Calculations on the reaction O-Si(OEt)3* + O3 → O-Si(OEt)2(OCHMe-OOOH)* (oxidant's insertion; following O-H* + Si(OEt)4 → O-Si(OEt)3* + EtOH; the grafted Si is bonded to one O of the surface) on α-cristobalite SiO₂(101) surface with a single-silanol density of 4.9 nm⁻² (1.63 nm² supercell) with r2SCAN+rVV10 yield a formed C-O bond length in the final state (FS) of 1.41 Å and a formed H-O bond length in the final state (FS) of 0.98 Å.